Calculations on the initial uptake of (ethylcyclopentadienyl)(pyrrolyl)ruthenium with no inhibitor on Cu₂O(100) model of Cu native oxide with 5.6 bridging OH nm⁻² compared with amorphous SiO₂ with 4.1 OH nm⁻² (precursor gas at 10 Pa) with transition-state theory on optB88-vdW//r2SCAN+rVV10 (no better than guessing on published processes) (remark: r2SCAN+rVV10 missed its lab check on sticking probabilities; first steps on ideal surfaces, not a film's selectivity; one patch of a glass that a learned potential made; the slab has a lower form; this approach missed its lab check on selectivity; uptake on SiO2 is rough; uptake on oxidised Cu may be too high) yield a log10 of the uptake rate on oxidised Cu over that on SiO₂ at 150 °C of -7.1 and a log10 of the uptake rate on oxidised Cu over that on SiO₂ at 350 °C of -4.5.
With scalar-relativistic r2SCAN, we obtain for the Mn–I pair (neutral atoms, isolated) (Mn → I (at rest), vs. E_lab, classical scattering on the repulsive part of V(r), lowest state found) (remark: not checked against measurements) an elastic stopping cross section at 143 eV of 278 eV Å², an elastic stopping cross section at 430 eV of 517 eV Å², an elastic stopping cross section at 1433 eV of 906 eV Å² and an elastic stopping cross section at 4299 eV of 1430 eV Å².
With CCSD(T)//PBE0-D3(BJ), we obtain for the gas-phase reaction HCHO → CO + H2 (remark: the same calculation in ωB97M-V missed its lab check on main-group barriers) a single-step activation enthalpy at 298 K of 341.6 kJ/mol.
With HSE06, we obtain for the Se interstitial embedded within the layer of free-standing monolayer GaSe a preferred charge state when the Fermi level lies at the middle of the band gap of 0.00 e and an only stable defect charge of 0.00 e.
Calculations on a Fe_Hf center in m-HfO₂ (charge +2, spin 3, about C1 symmetry, nucleus: Hf with 7 O at 2.02 to 2.23 Å, 3.91 Å from the atom with the most spin) with DD-PBE0 on HSE06 geometries (remark: a lower, rearranged state exists) yield a Voronoi spin population of the atom of -0.019 electrons.
Calculations on the N primary knock-on atom (PKA) in Si₃N₄ (β-phase Si₃N₄, primary knock-on atom off the C_3 axes, 3-fold coordinated by Si, 182-atom simulation cell at 0 K, launched roughly 3° off [-1010], 55° from head-on with a bonded neighbour, aimed to miss the N atom 4.1 Å ahead by 0.5 Å) with r2SCAN molecular dynamics (remark: not checked against measurements; from the kinematics of one head-on collision with a free atom) yield a minimum incident Xe ion energy to transfer the threshold displacement energy (any surviving defect) of 47.1 eV and an electron beam energy threshold for any lasting displacement damage of 95.7 keV.
With PBE0-D3(BJ)/SMD//B3LYP-D4 with 12 explicit outer waters, we obtain for the reaction [Hg(H₂O)₆]²⁺ + C₂H₈N₂ ⇌ [Hg(C₂H₈N₂)(H₂O)₄]²⁺ + 2 H₂O in aqueous solution (ligand, in any protonation state: ethylenediamine) (remark: the same calculation in ωB97M-V/SMD missed its lab check; the method's mean absolute error on like measurements is 2.2 log units; a structure keeps a stray imaginary mode) a log K for binding at 25 °C of 14.3.
With PBEsol on r2SCAN geometries, we obtain for the recoil ejection of Au from the surface of clean (111) surface of gold (kick along the outward normal to the Au atom, which has 9 Au-Au bonds to the surface and is outermost, 0.87 nm² cell at 0 K) (remark: the same calculation in r2SCAN missed its lab check on differences between elements' cohesive energies) an energy required to fully detach neutral Au without re-optimisation of any atomic positions of 4.60 eV.
With transition-state theory with Eckart tunneling on CCSD(T)//ωB97X-D3(BJ), we obtain for the addition reaction MoO₂F₂ + HCl → MoO(OH)ClF₂ in the gas phase (remark: not checked against measurements; part of the path wasn't followed, so the barrier may be higher; may be far slower at low pressure; its basis overbinds saddles with such heavy atoms, so the barrier is probably too low) a base-10 logarithm of the limiting high-pressure rate constant k_∞ in cm³ molecule⁻¹ s⁻¹ at 100 °C of -21.9, a base-10 logarithm of the limiting high-pressure rate constant k_∞ in cm³ molecule⁻¹ s⁻¹ at 200 °C of -20.1, a base-10 logarithm of the limiting high-pressure rate constant k_∞ in cm³ molecule⁻¹ s⁻¹ at 300 °C of -18.9 and a base-10 logarithm of the limiting high-pressure rate constant k_∞ in cm³ molecule⁻¹ s⁻¹ at 400 °C of -18.0.
With r2SCAN-D4//ωB97X-D3(BJ), we obtain for the gas-phase dissociative ionization e⁻ + GeCl3(OSiH3) → GeCl3 + SiH3O⁺ (rearranged) + 2 e⁻ (remark: not checked against measurements) a thermochemical threshold E_th(0 K) of 10.44 eV.
With binary-encounter-Bethe (BEB) theory on Hartree-Fock orbitals with an ωB97M-V threshold, we obtain for gaseous CHF2O (name: difluoromethoxy radical) (remark: not checked against measurements) a total ionization cross section at an incident electron energy of 15 eV of 0.0385 Å², a total ionization cross section at an incident electron energy of 20 eV of 0.402 Å², a total ionization cross section at an incident electron energy of 30 eV of 1.80 Å², a total ionization cross section at an incident electron energy of 50 eV of 3.58 Å², a total ionization cross section at an incident electron energy of 70 eV of 4.39 Å² and a total ionization cross section at an incident electron energy of 100 eV of 4.81 Å².
Calculations on the reaction Ru(EtCp)(dmpd) → C14H19Ru* + H* (by C-H scission, on the surface's metal atoms; Ru(EtCp)(dmpd) = (2,4-dimethylpentadienyl)(ethylcyclopentadienyl)ruthenium) on bare TiN(100) (1.16 nm² cell) with r2SCAN+rVV10 (remark: not checked against measurements) yield a ΔE_r for forming the adsorbed products from the non-interacting reactants of -0.71 eV.